compound; symmetry; system; theory; remark; result
NbC; Fm-3m; Cl trapped at a vacancy of Nb, Cl next to 5 Nb and 9 C, host C displaced off the lattice sites; RPBE on rescaled r²SCAN geometries; "not checked against measurements; the small cell strains the interstitial, raising its energy"; "ZPE-uncorrected E_bind(Cl_i–vacancy) with attraction taken as positive 5.02 eV; zero-point-corrected vacancy binding energy E_bind of interstitial Cl (ZPE from r2SCAN, positive when binding is favorable) 5.02 eV"
molybdenum mononitride; Pnma, orthorhombic; Cl trapped at a vacancy of N, Cl coordinated by 6 Mo and 7 N; RPBE on rescaled r²SCAN geometries; "not checked against measurements; the small cell strains the interstitial, raising its energy"; "ZPE-uncorrected E_bind(Cl_i–vacancy) with attraction taken as positive 3.62 eV; zero-point-corrected vacancy binding energy E_bind of interstitial Cl (ZPE from r2SCAN, positive when binding is favorable) 3.62 eV"
Mo2C; Pbcn; Cl trapped at a vacancy of C, Cl next to 6 Mo; PBEsol on rescaled r²SCAN geometries; "not checked against measurements; the lowest interstitial has a host atom off its site, which may take a high barrier to reach; in the undisturbed crystal it would dissolve less, bind to vacancies more strongly and perhaps move faster"; "ZPE-uncorrected E_bind(Cl_i–vacancy) with attraction taken as positive 1.61 eV; zero-point-corrected vacancy binding energy E_bind of interstitial Cl (ZPE from r2SCAN, positive when binding is favorable) 1.61 eV"
AlNTi2; P63/mmc, hexagonal; Cl trapped at a vacancy of Ti, Cl with 3 Ti neighbors, one Al vacates its site to form the antisite Al_Ti; r²SCAN+rVV10 on rescaled r²SCAN geometries; not checked against measurements; "ZPE-uncorrected E_bind(Cl_i–vacancy) with attraction taken as positive 2.65 eV; zero-point-corrected vacancy binding energy E_bind of interstitial Cl (ZPE from r2SCAN, positive when binding is favorable) 2.66 eV"
hafnium; P63/mmc, hexagonal; Cl trapped at a vacancy, Cl in 5-fold Hf coordination; RPBE on rescaled r²SCAN geometries; not checked against measurements; "ZPE-uncorrected E_bind(Cl_i–vacancy) with attraction taken as positive 1.15 eV; zero-point-corrected vacancy binding energy E_bind of interstitial Cl (ZPE from r2SCAN, positive when binding is favorable) 1.17 eV"
IrO2; P42/mnm; Cl trapped at a vacancy of Ir, Cl next to 4 O; r2SCAN; not checked against measurements; "ZPE-uncorrected E_bind(Cl_i–vacancy) with attraction taken as positive 3.91 eV; ZPE-corrected binding energy of interstitial chlorine to the vacancy (positive for attraction) 3.92 eV"
titanium aluminide; P4/mmm, tetragonal; Cl trapped at a vacancy of Al, Cl coordinated by 4 Ti and 4 Al; r2SCAN; "not checked against measurements; run without spin, though r2SCAN would give the crystal moments"; "ZPE-uncorrected E_bind(Cl_i–vacancy) with attraction taken as positive 3.45 eV; ZPE-corrected binding energy of interstitial chlorine to the vacancy (positive for attraction) 3.48 eV"